First-principles data

the (100) Mg₃ZnTe₄ surface in P4̄3m was studied in the study of adsorption in HSE06 (starting from r2SCAN+rVV10's structures), where its adsorption energy of CO by HSE06 equals -0.23 eV.